Computed values

[HSE06 on r²SCAN+rVV10 geometries] zinc-blende-type AlN alloyed with Zn and Ti at cation fractions of 8.33% and 8.33%, respectively, stress-free, one quasi-random Al40Zn4Ti4N48 cell (remark: this method missed its lab check): computed E_gap (counting any defect levels) = 2.77 eV
[r²SCAN+rVV10] Si-alloyed polar Pca2₁ HfO2 with Si on 6.25% of cation sites, clamped to the polar phase's (001) plane at -1% biaxial strain, in its own lowest orientation, one quasi-random Hf30Si2O64 cell (remark: not checked against measurements): computed E_gap (counting any defect levels) = 4.90 eV
[r²SCAN+rVV10] the 180° domain wall on (10-10) in wurtzite ZnO, the zigzag inversion boundary IDB*, at +2% biaxial strain across the polar axis (remark: not checked against measurements; small changes of the gap are unreliable): computed E_gap (of a single domain, on the supercell's k-mesh) = 1.23 eV, computed E_gap (with the walls, on the supercell's k-mesh) = 1.22 eV, valence band maximum referenced to the monodomain VBM = 0.03 eV, ΔE_CBM (vs. single domain) = 0.02 eV
[rev-vdW-DF2 with spin-orbit coupling] AbC AcB-stacked antiparallel bilayer PtSe2, under a vertical pressure of 2 GPa, sites lettered from the bottom, anions in capitals (remark: not checked against measurements): computed E_gap = 0.32 eV
[HSE06 on r²SCAN+rVV10 geometries] Sc-doped wurtzite GaN with Sc on 8.33% of cation sites, (0001) film at +1% biaxial strain, one quasi-random Ga44Sc4N48 cell, uniform polarization reversal through the layered hexagonal structure: computed E_gap (at the transition state) = 3.10 eV
[LDA] antipolar Pbca phase of ZrO2 with Fe substituted on 6.25% of the cation sites and 1.56% of the O sites vacant for charge compensation, stress-free, one quasi-random Zr30Fe2O63 cell (remark: not checked against measurements): computed E_gap (counting any defect levels) = 0.75 eV
[HSE06 on r²SCAN+rVV10 geometries] tetragonal (P42/nmc) HfO2 with Sc on 6.25% of the cation sites and compensating vacancies on 1.56% of the O sites, clamped to the polar phase's (001) plane at -3% biaxial strain, in its own lowest orientation, one quasi-random Hf30Sc2O63 cell (remark: not checked against measurements): computed E_gap (counting any defect levels) = 5.66 eV
[HSE06 on r²SCAN+rVV10 geometries] wurtzite AlN with Ca on 8.33% of the cation sites and O on 8.33% of the anion sites, stress-free, one quasi-random Al44Ca4N44O4 cell (remark: this method missed its lab check): computed E_gap (counting any defect levels) = 4.63 eV
[HSE06 on r²SCAN+rVV10 geometries] antipolar orthorhombic (Pbca) ZrO2 with La on 12.5% of the cation sites and compensating vacancies on 3.12% of the O sites, with the dopants filling adjacent cation planes in turn, normal to the polar phase's b axis, stress-free, Zr28La4O62 cell (remark: not checked against measurements): computed E_gap (counting any defect levels) = 4.88 eV
[HSE] t-phase (P42/nmc) Hf0.5Zr0.5O2 with Y and Ce dopants on 12.5% and 6.25% of the cation sites and compensating vacancies on 3.12% of the O sublattice, stress-free, one quasi-random Hf13Zr13Y4Ce2O62 cell (remark: not checked against measurements; the tetragonal cell is distorted, and is tetragonal only on average; nearer to cubic than to tetragonal): computed E_gap (counting any defect levels) = 3.94 eV
[HSE06 on r²SCAN+rVV10 geometries] P21/c HfO2 with 12.5% of the cations replaced by La, charge-balanced by O vacancies at 3.12% site concentration, clamped to the polar phase's (111) plane at +2% biaxial strain, in its own lowest orientation, one quasi-random Hf28La4O62 cell (remark: not checked against measurements): computed E_gap (counting any defect levels) = 5.37 eV
[GGA-PBEsol] antipolar Pbca phase of Hf0.5Zr0.5O2 with 18.8% Sn substitution on the cation sublattice, stress-free, one quasi-random Hf13Zr13Sn6O64 cell (remark: not checked against measurements): computed E_gap (counting any defect levels) = 3.32 eV